DFT results

At the optB88-vdW//rev-vdW-DF2 level, decomposition of adsorbed Rh(CH2CHCH2)(CO) to adsorbed Rh(CO) and adsorbed CH2CHCH2 on the Rh(111) surface (remark: the same calculation in rev-vdW-DF2 missed its lab check; DFT didn't follow the whole path) shows an activation energy from the adsorbed reactant of 0.28 eV.